First-principles data

When LuOsSi3 [I4mm] is calculated with MACE-MPA-0 (machine-learned potential), the formation energy per atom is -0.53 eV per atom.